First-principles data

| Crystal | Space group | Method | Result |
|---|---|---|---|
| Na₂PdIrF₈ | No. 2 | r2SCAN | magnitude of the spin contribution to the iridium magnetic moment in the presence of SOC 0.31 μB; total spin moment (SOC included) 0.61 μB per formula unit |
| Sr₆RuIr₂O₁₂ | No. 12 | r2SCAN | magnitude of the spin contribution to the iridium magnetic moment in the presence of SOC 0.21 μB |
| BaIr(PO₄)₂ | No. 12 | r2SCAN | magnitude of the spin contribution to the iridium magnetic moment in the presence of SOC 0.10 μB |
| Ca2ZnPuO6 | P21/c | r2SCAN+U | magnitude of the spin contribution to the plutonium magnetic moment in the presence of SOC 0.04 μB |
| Ba₄Ti₂IrO₁₀ | No. 64 | r2SCAN | magnitude of the spin contribution to the iridium magnetic moment in the presence of SOC 0.12 μB |
| Na₂MgIrO₄ | No. 10 | r2SCAN | magnitude of the spin contribution to the iridium magnetic moment in the presence of SOC 0.08 μB; total spin moment (SOC included) 0.20 μB per formula unit |
| Fr₂CoCl₆ | No. 225 | r2SCAN+U+rVV10 | magnitude of the spin contribution to the cobalt magnetic moment in the presence of SOC 1.49 μB |
| Rb₂IrCl₂F₄ | No. 12 | r2SCAN | magnitude of the spin contribution to the iridium magnetic moment in the presence of SOC 0.34 μB |
| Ba₃SrIr₂O₉ | No. 15 | r2SCAN | magnitude of the spin contribution to the iridium magnetic moment in the presence of SOC 0.20 μB |
| Ag₂HgIrF₈ | No. 10 | r2SCAN | magnitude of the spin contribution to the iridium magnetic moment in the presence of SOC 0.03 μB |
| Ag2FeSbO6 | P21/c | r2SCAN+U | magnitude of the spin contribution to the silver magnetic moment in the presence of SOC 0.38 μB; magnitude of the spin contribution to the iron magnetic moment in the presence of SOC 3.98 μB |
| ZnIrF₆ | No. 148 | r2SCAN | magnitude of the spin contribution to the iridium magnetic moment in the presence of SOC 0.05 μB; total spin moment (SOC included) 0.11 μB per formula unit |
| KNaIrCl₆ | No. 163 | r2SCAN+rVV10 | magnitude of the spin contribution to the iridium magnetic moment in the presence of SOC 0.07 μB |
| Rb₂PaSnSe₄ | No. 10 | r2SCAN+rVV10 | magnitude of the spin contribution to the protactinium magnetic moment in the presence of SOC 0.90 μB |